Computed values

Ti2SiGe (Pmmm), In substitutional on Si, 1 out of 8; PBEsol; density of electronic states g(E) within roughly 0.4 eV on either side of the Fermi level: 0.648 states/eV per atom
Zr2Ti2Si3Ge (P1), neutral antisite Si on the Ge sublattice, 32-atom simulation cell; LDA; density of electronic states g(E) within roughly 0.4 eV on either side of the Fermi level: 0.407 states/eV per atom
Ge3C (P3m1), Bi substitutional on Ge (site 6 of 6), 1 out of 24; PBEsol; density of electronic states g(E) within roughly 0.4 eV on either side of the Fermi level: 0.240 states/eV per atom
NbVN2 (P3m1); vdW-DF-cx; density of electronic states g(E) within roughly 0.4 eV on either side of the Fermi level: 0.583 states/eV per atom